First-principles data

[PBE] beta-GaN, biaxially strained by -0.75% in the (001) plane: calculated band-gap energy = 1.56 eV; vs measured: unstrained GaN (cubic, F-43m): band gap = 3.3 eV